Computed values

BiTeI in P3m1, #156, 2D slab, 1 ML | r2SCAN+D3(BJ) | cleavage energy 0.24 J/m²
Ti3MoN2 in Imm2, (010) surface, 6.2 Å film | DFT-r2SCAN | density of states within about 0.2 eV of the Fermi level 0.825 states/eV per atom